| Formula | System | Method | Remark | log10[k(250 °C)/s⁻¹] for the adsorbed precursor state reacting |
|---|---|---|---|---|
| bare Cu(111) slab | reaction [C5H7O2]* + Hf(OiPr)4 → OiPr* + [C5H7O2]Hf(OiPr)3* (Hf(OiPr)4 = tetraisopropoxohafnium) at a full inhibitor layer of acetylacetone (enol) (bound by Hacac → C5H7O2* + ½ H2; 2.7 per nm²), A = 1.48 nm², P = 10 Pa | transition-state theory on rev-vdW-DF2//r2SCAN+rVV10 | not checked against measurements; an unconfirmed saddle; with estimated vibrations | 5.0 |
| bare W(110) slab | reaction [C6H4N3]H* + HfCl4 → [C6H4N3]HfCl3* + HCl at a full inhibitor layer of benzotriazole (bound by benzotriazole → C6H5N3*; 2.0 per nm²), A = 1.48 nm², P = 10 Pa | transition-state theory on optB88-vdW//r2SCAN+rVV10 | not checked against measurements; an unconfirmed saddle; with estimated vibrations | -2.2 |
| TiN(111), with a full layer of O in the places of the next N, and H on one O in three | reaction O-[C5H13O2Si]* + Ru(EtCp)2 → O-Ru(EtCp)* + [C5H13O2Si]EtCp (Ru(EtCp)2 = bis(ethylcyclopentadienyl)ruthenium) at a full inhibitor layer of trimethoxy(propyl)silane (bound by Si(nPr)(OMe)3 + H* → SiC5H13O2* + CH4O; 1.8 per nm²), 1.62 nm² cell, gas at 10 Pa | transition-state theory on rev-vdW-DF2//r2SCAN+rVV10 | not checked against measurements; a surface atom is drawn up, over an unknown barrier; from a constrained structure, not a true saddle; other bonds change too; with estimated vibrations | -45.7 |
| amorphous SiO2 with 4.1 OH per nm² | reaction [CH3O3S]* + Ru(EtCp)2 → EtCp* + [CH3O3S]Ru(EtCp) (Ru(EtCp)2 = bis(ethylcyclopentadienyl)ruthenium) at a full inhibitor layer of methanesulfonic acid (bound by MeSO3H + OH* → CH3SO3* + H2O; 3.4 per nm²), 1.45 nm² cell, gas at 10 Pa | transition-state theory on HSE06-D3(BJ)//r2SCAN+rVV10 | not checked against measurements; from a constrained structure, not a true saddle; one patch of a glass that a learned potential made; the constraint may raise the top; the slab has a lower form; with estimated vibrations | -27.3 |
| bare Ru(0001) slab | reaction HfCp2Cl2 → Hf(C5H5)2Cl* + Cl* (HfCp2Cl2 = dichlorobis(cyclopentadienyl)hafnium) at a full inhibitor layer of bis(dimethylamino)dimethylsilane (bound by SiMe2(NMe2)2 → SiC6H17N2* + ½ H2; 1.9 per nm²), A = 1.57 nm², P = 10 Pa | transition-state theory on optB88-vdW//r2SCAN+rVV10 | not checked against measurements; an unconfirmed saddle; its electronic state is in doubt; the inhibitors move aside, over an unknown barrier; with estimated vibrations | -0.6 |
| a-HfO2 (6.7 OH/nm²) | reaction O-H* + Ru(C6H6)(chd) → O-Ru(chd)(C6H6·H)* (Ru(C6H6)(chd) = (benzene)(1,3-cyclohexadiene)ruthenium), A = 1.19 nm², P = 10 Pa | transition-state theory on HSE06-D3(BJ)//r2SCAN+rVV10 | r2SCAN+rVV10 missed its lab check on sticking probabilities; a lower path may exist; one patch of a glass that a learned potential made; with estimated vibrations | -10.2 |
| amorphous Ta2O5 with 4.7 OH per nm² | reaction O-H* + RuCpEt(CO)2 → O-RuEt(CO)2* + CpH (RuCpEt(CO)2 = dicarbonyl(cyclopentadienyl)(ethyl)ruthenium), 1.27 nm² cell, gas at 10 Pa | transition-state theory on HSE06-D3(BJ)//r2SCAN+rVV10 | r2SCAN+rVV10 missed its lab check on sticking probabilities; one patch of a glass that a learned potential made; the slab has a lower form; with estimated vibrations | -1.3 |
| bare Mo(110) slab | reaction Mo(cht)(CO)3 → Mo(cht)(CO)2* + CO* (Mo(cht)(CO)3 = tricarbonyl(cycloheptatriene)molybdenum) at a full inhibitor layer of acetylacetone (enol) (bound by Hacac → C5H7O2* + ½ H2; 3.3 per nm²), A = 1.54 nm², P = 10 Pa | transition-state theory on optB88-vdW//r2SCAN+rVV10 | not checked against measurements; from a constrained structure, not a true saddle; with estimated vibrations | -25.7 |